{"compound": "AlF3 (aluminum trifluoride)", "space_group": "Fd-3m, No. 227", "method": "r²SCAN, of the electrons alone, at long wavelengths", "double refraction": 0.000, "refractive index n": 1.299, "experiment": "AlF3 (R-3c): refractive index 1.376"}